Simulation summary

strontium-doped monoclinic HfO$_{2}$ (P21/c) with a dopant cation fraction of 6.25%, compensating oxygen vacancies at a site fraction of 3.12% and the dopants filling neighboring cation planes one by one along the polar phase's c direction, Hf$_{30}$Sr$_{2}$O$_{62}$ supercell, zero stress by LDA (remark: not checked against measurements) → shortest edge of the pseudocubic cell 5.095 Å, middle edge of the pseudocubic cell 5.150 Å, longest edge of the pseudocubic cell 5.228 Å
(Y,Sc):ZrO$_{2}$, tetragonal P42/nmc, 3.12% Y plus 3.12% Sc cation-site substitution with compensating vacancies on 1.56% of O sites, stress-free, Zr$_{30}$YScO$_{63}$ SQS supercell, one configuration by LDA (remark: not checked against measurements) → shortest edge of the pseudocubic cell 5.037 Å, middle edge of the pseudocubic cell 5.038 Å, longest edge of the pseudocubic cell 5.097 Å
polar orthorhombic (Pca21) Hf0.5Zr0.5O2 with Ce on 6.25% of the cation sites, clamped to the polar phase's (001) plane at -1% biaxial strain, in its own lowest orientation, one quasi-random Hf15Zr15Ce2O64 cell by PBEsol (remark: not checked against measurements) → shortest edge of the pseudocubic cell 5.011 Å, middle edge of the pseudocubic cell 5.120 Å, longest edge of the pseudocubic cell 5.208 Å
tetragonal P42/nmc ZrO$_{2}$ with Si substituting 6.25% of the cations, stress-free, Zr$_{30}$Si$_{2}$O$_{64}$ SQS supercell, one configuration by LDA (remark: not checked against measurements) → shortest edge of the pseudocubic cell 5.014 Å, middle edge of the pseudocubic cell 5.039 Å, longest edge of the pseudocubic cell 5.084 Å